| Compound | Symmetry | Theory | Result |
|---|---|---|---|
| monoclinic TiCsP2O7 | #14 | r2SCAN+U | θCW 1.0 K |
| tetragonal K2PI5 | #107 | HSE06 | calculated minimum direct energy gap 2.56 eV; calculated energy gap including spin-orbit interaction 2.18 eV; calculated minimum vertical band gap in the presence of SOC 2.39 eV |
| triclinic CoCdP2O7 | #1 | r2SCAN+U | mean Co spin magnetic moment including the spin polarization it induces 3 μB |
| tetragonal Ir4Ni5 | #139 | r2SCAN | calculated energy gap including spin-orbit interaction 0.00 eV |
| Sc3Mg8 | R-3m | r2SCAN | number of interstitial electrons per formula unit 0.74 |
| monoclinic GaNi6Y2 | #12 | r2SCAN | absorption cross section per particle volume (C_abs/V) for a small sphere immersed in water, 400 to 700 nm 16 μm²/μm³; absorption cross section per particle volume (C_abs/V) for a small sphere immersed in water, 700 to 1350 nm 4.5 μm²/μm³ |
| Lu5Ir2 | C2/c | r2SCAN | density of states at the Fermi level with spin-orbit coupling 0.69 per eV per atom; spin-orbit-corrected cohesive energy E_coh 5.56 eV per atom |
| orthorhombic ZrGeTeSe3 | #36 | r2SCAN+SOC | r2SCAN band gap with spin-orbit coupling 0.58 eV |
| hexagonal Bi3OSe3 | #176 | r2SCAN+rVV10 | average volume per atom 28.0 Å3/atom |
| rhombohedral NiZnO2 | #166 | r2SCAN+U | size of the Ni NMR quadrupolar coupling CQ 0.281 MHz; highest Ni NQR frequency 0.141 MHz; Vzz(O) -0.078 ×10²¹ V/m²; electric field gradient asymmetry η at the oxygen nucleus 0.00; size of the O NMR quadrupolar coupling CQ 0.048 MHz; highest O NQR frequency 0.014 MHz |
| rhombohedral NiMg3Cl8 | #166 | r2SCAN+U+rVV10 | mean Ni spin magnetic moment including the spin polarization it induces 2 μB |
| rhombohedral AgCu2PdSc4 | #166 | r2SCAN | ε2 at 3 eV excluding the intraband (Drude) term 7.5; ε2 at 5 eV excluding the intraband (Drude) term 8.6 |